{"compound": "α-quartz silicon(IV) oxide", "space_group": "No. 154", "system": "Hf(Si)–C(O) complex, C1 geometry, q = +1", "method": "HSE06 at r2SCAN's lattice", "d(C–O) at the defect [Å]": 1.355}
{"compound": "CH₂NH adsorbate on Ni(111)", "method": "rev-vdW-DF2", "ΔZPVE on adsorption [eV]": 0.03, "Bader charge on the adsorbate (net) [e]": -0.39, "work-function difference between the surface with and without the adsorbate, one adsorbate per 0.85 nm² [eV]": -0.78, "maximum harmonic vibrational wavenumber of the adsorbate [cm^-1]": 3361}
{"compound": "Mo(CO)₅* → Mo(CO)₄* + CO* on Mo(111)", "method": "optB88-vdW//rev-vdW-DF2", "remark": "the same calculation in rev-vdW-DF2 missed its lab check", "E_TS − E_IS, with the adsorbed reactant as initial state [eV]": 0.07}
{"compound": "nitrogen–krypton neutral-atom pair in isolation", "system": "lowest-energy electronic solution found, vs. two non-interacting atoms", "method": "scalar-relativistic LDA", "remark": "not checked against measurements", "interatomic potential at 0.4 Å [eV]": 1022.3, "interatomic potential at 0.45 Å [eV]": 738.3, "interatomic potential at 0.5 Å [eV]": 546.7, "interatomic potential at 0.6 Å [eV]": 320.3, "interatomic potential at 0.7 Å [eV]": 196.7, "interatomic potential at 0.8 Å [eV]": 120.0}
{"compound": "clean Si(100)-p(2×2) with buckled dimers", "system": "surface Si atom (bonded to 3 Si, and to O of the adsorbate; 0.4 Å below the adsorbate-free surface's top heavy atom) beside intact adsorbed hexafluoroacetylacetone (enol), coverage = 0.85/nm2", "method": "HSE06 ΔSCF on r2SCAN+rVV10 geometries", "remark": "its lab check passed, but had no case like this", "Si 2p3/2 XPS binding energy referred to the vacuum level of the surface before adsorption and calibrated to a single measured peak [eV]": 105.15, "Si 2p3/2 relative binding energy (substrate line set to zero) [eV]": 0.85}
{"compound": "O in place of one N atom 4.3 Å below the TiN(100) surface", "method": "r2SCAN+rVV10 on rescaled rev-vdW-DF2 geometries", "remark": "the same calculation in rev-vdW-DF2 missed its lab check on pure metals; run without spin, though it may be magnetic", "substitution energy (O taken from gaseous H2O minus H2, N returned to gaseous NH3 minus 3/2 H2) [eV]": -0.08}
{"compound": "4-atom iridium nucleus on the clean α-Al₂O₃(0001) surface", "system": "energetically best mounded or standing shape", "method": "r2SCAN+rVV10", "minimum intra-cluster Ir-Ir bond length [Å]": 2.34, "closest contact with a surface O atom [Å]": 2.09, "net Bader charge of the cluster [e]": -0.41, "net spin magnetization of the cluster by Hirshfeld partitioning [μB]": 2.0, "E_adh (vs. isolated cluster at its as-adsorbed geometry, positive if bound) [eV]": 5.80}
{"compound": "the gas-phase ion-pair formation e⁻ + ZrF3(OH) → ZrF2(OH)⁺ + F⁻ + e⁻", "method": "B2GP-PLYP-D3(BJ)//ωB97X-D3(BJ)", "remark": "not checked against measurements", "thermochemical reaction threshold ΔE(0 K) [eV]": 10.70}
{"compound": "HCHO on the Hf/N-terminated (100) surface of HfN", "method": "rev-vdW-DF2", "remark": "this method missed its lab check on binding energies; the program warned about an electronic state", "G_ads (harmonic), 10 Pa, 200 °C [eV]": -1.10, "G_ads (harmonic), 10 Pa, 300 °C [eV]": -0.85, "G_ads (harmonic), 10 Pa, 400 °C [eV]": -0.59}
{"compound": "scandium trialuminide (Al₃Sc)", "space_group": "No. 221", "system": "Ge(Al) center", "method": "PBEsol", "remark": "not checked against measurements", "ΔE_f relative to the most stable Ge site (Al-rich limit set by E_f = 0 for a native defect) [eV]": 0.00, "ΔE_f relative to the most stable Ge site (Sc-rich limit set by E_f = 0 for a native defect) [eV]": 0.00, "formation energy relative to the most stable Ge site, at the midpoint of the chemical potential range [eV]": 0.00}
{"compound": "thermally driven atomic layer deposition of ruthenium on its own (0001) surface with H₂ dosed after Ru(cod)(CO)₃", "system": "doses: 10 Pa for 2 s then 100 Pa for 10 s, with 5 s purges, cod: 1,5-cyclooctadiene", "method": "a mean-field microkinetic model on r2SCAN+rVV10//rev-vdW-DF2 (worse than guessing on published processes)", "remark": "this model missed its lab check; the model has no sink for the precursor's carbon, so any that stays limits growth; self-limited growth, with solid C favoured", "net growth per cycle (GPC) of Ru at 400 °C [atoms/nm²]": 1.1}
{"compound": "amorphous Ta2O5 with 4.7 OH per nm²", "system": "reaction O-H* + MoO2Cl2 → O-MoOCl2(OH)* at a full inhibitor layer of bis(dimethylamino)dimethylsilane (bound by SiMe2(NMe2)2 + H* → SiC4H12N* + C2H7N; 3.1 per nm²), less one molecule per cell,, 1.27 nm² cell", "method": "r2SCAN+rVV10", "remark": "one patch of a glass that a learned potential made; other bonds change too; the slab has a lower form", "Bader atomic charge of the H atom taking part in the reaction, at the transition state [e]": 0.63, "Bader atomic charge of the Mo atom taking part in the reaction, at the transition state [e]": 2.51}
{"compound": "I41/amd TiO₂ (anatase) as a freestanding (001) slab 6 cation layers thick", "system": "2×2 cell, with 1 × (3 O replaced by 2 N) on each face per 57 Å² cell", "method": "one-shot HSE06 on r2SCAN+rVV10 orbitals and geometries", "remark": "not checked against measurements", "surface energy per unit area (mean of both faces, relative to the crystal and free NH3 and H2O at 0 K) [J m⁻²]": 2.27, "ΔE_rxn for the bare film reacting with NH₃ to release H₂O, per 3 O exchanged for 2 N (negative = exothermic) [eV]": 4.230, "change in ionization potential relative to the bare film (from the bulk VBM, averaged over both surfaces) [eV]": 0.06}
{"compound": "gas-phase dissociative ionization e⁻ + SnMe3(NHtBu) → SnMe3 + NHtBu⁺ (rearranged) + 2 e⁻", "method": "B2GP-PLYP-D3(BJ)//ωB97X-D3(BJ)", "remark": "not checked against measurements", "thermochemical reaction threshold ΔE(0 K) [eV]": 8.01}
{"compound": "amorphous In-Ga-Zn-O (In:Ga:Zn = 3:1:1)", "system": "O atom (neighbours In at 2.13 Å (which has 5 O), Ga at 2.16 Å (5 O), In at 2.22 Å (5 O), In at 2.27 Å (5 O)), defect-free, melt-quenched sample 2, broadened by 1 eV, energy scale aligned to the experimental peak of ZnO", "method": "r2SCAN with half a core hole", "remark": "not checked against measurements; a learned potential made the glass", "cross section at the 1st of 3 maxima in the O K-edge NEXAFS spectrum [Mb]": 1.36, "O K-edge absorption cross section at the 2nd of 3 peaks [Mb]": 0.68, "absolute height of the 3rd of 3 oxygen K-edge absorption peaks [Mb]": 0.96}
{"compound": "HfZrO4", "space_group": "Pc", "system": "Mn migration by the interstitial mechanism, an ordered alloy, path: the lowest for long-range travel along one line, charge 0", "method": "r2SCAN", "remark": "a change of spin could lower the barrier; not checked against measurements", "migration barrier [eV]": 2.35}
{"compound": "gas-phase diatomic CrCl dissociating to Cr + Cl", "method": "B2GP-PLYP-D3(BJ)//ωB97X-D3(BJ)", "remark": "not checked against measurements", "D_0 [eV]": 3.84}
{"compound": "hexagonal La2O3", "space_group": "P-3m1", "system": "C on O's site, on the 1a site with 6 La + 6 O neighbours at a mean 2.94 Å", "method": "r2SCAN", "Q_Bader(C), q = +6 [e]": 2.33, "Q_Bader(C), q = +4 [e]": 1.08, "Q_Bader(C), q = +2 [e]": -0.09, "Q_Bader(C), q = 0 [e]": -1.27, "Q_Bader(C), q = -1 [e]": -1.68, "Q_Bader(C), q = -2 [e]": -2.04}
{"compound": "c-[CCCH₂CHCCHCHCH₂]* + O* → c-[CCCH₂CHCCCHCH₂]* + OH* on Rh(211)", "method": "harmonic transition-state theory on RPBE//rev-vdW-DF2", "log10 of the forward rate coefficient in s⁻¹ per surface site at 200 °C, for unit coverages of the reactants": 0.2, "log10 of the forward rate coefficient in s⁻¹ per surface site at 300 °C, for unit coverages of the reactants": 2.4, "log10 of the forward rate coefficient in s⁻¹ per surface site at 400 °C, for unit coverages of the reactants": 4.0, "300 °C reverse rate constant per site at unit coverages, log10(k/s⁻¹)": -1.4}
{"compound": "gas-phase dissociative electron attachment e⁻ + Ta(NEtMe) → Ta⁻ + NEtMe", "method": "ωB97M-V//ωB97X-D3(BJ)", "remark": "not checked against measurements; an atom's spin-orbit lowering may be too small", "thermochemical reaction threshold ΔE(0 K) [eV]": 3.59}
{"compound": "surface of amorphous InGaZnO₄, initially clean, on which O atoms at an areal density of 1.7 nm⁻² have each been replaced with 2 Br", "system": "1.16 nm² supercell", "method": "r2SCAN+rVV10", "remark": "one patch of a glass that a learned potential made", "mean Bader charge before modification of surface Ga bonded to 1 Br of the added atoms [e]": 1.90, "Q_Bader (mean, after modification) of surface Ga bonded to 1 added Br [e]": 1.78, "mean Ga–O back-bond length before modification, for back bonds that stay intact, surface Ga bonded to 1 of the added Br [Å]": 1.882, "mean interatomic distance along intact Ga–O back bonds in the modified surface, for surface Ga binding 1 added Br [Å]": 1.855}
{"compound": "wurtzite AlN co-doped with Mg (4.17% of cation sites) and Si (4.17% of cation sites)", "system": "0 GPa, one Al₄₄Mg₂Si₂N₄₈ quasirandom supercell, spatially uniform +P to −P switching through P6_3/mmc", "method": "LDA", "remark": "the same calculation in r2SCAN+rVV10 missed its lab check; real films switch at far lower fields", "intrinsic coercive field for forward switching, from the steepest slope of the energy path [MV/cm]": 28.8, "E_c,int from the path's maximum slope, backward direction [MV/cm]": 28.9}
{"compound": "boron–calcium neutral-atom pair in isolation", "system": "lowest-energy electronic solution found, vs. two non-interacting atoms", "method": "scalar-relativistic Hartree-Fock", "remark": "not checked against measurements", "interatomic potential at 0.35 Å [eV]": 709.0, "interatomic potential at 0.4 Å [eV]": 511.2, "interatomic potential at 0.45 Å [eV]": 382.5, "interatomic potential at 0.5 Å [eV]": 295.5, "interatomic potential at 0.6 Å [eV]": 185.6, "interatomic potential at 0.7 Å [eV]": 116.6}
{"compound": "the gas-phase dissociation MoCpMe → MoMe + Cp", "method": "CCSD(T)//ωB97X-D3(BJ)", "remark": "not checked against measurements; some of this molecule's thresholds have a large triples correction", "D_0 [eV]": 3.48}